First-principles data

Compound & Space group & Case & Theory & Remark & γ$_{surf}$ [J/m^2] \\
\hline
Ta2NbAsP2 & Amm2 & (010) surface, 19.9 Å film & vdW-DF & doubtful: it includes the strain energy of another functional's geometry & 2.44 \\
PtTe & P42/mmc & (101) surface, 13.6 Å film & optB88-vdW & doubtful: it includes the strain energy of another functional's geometry & 0.63 \\